- Mg5PtZn4 (P4/mmm), neutral Pt-on-Zn antisite (8-fold site), 40-atom cell: r²SCAN mean radial shift ⟨Δr⟩ of the defect's first neighbours (negative if inward) -0.074 Å, max. displacement of host atoms 0.225 Å
- ordered Cd0.5Mg0.125Zn0.375O (No. 1): MACE-MPA-0 (machine-learned potential) mean atomic volume 14.5 Å3/atom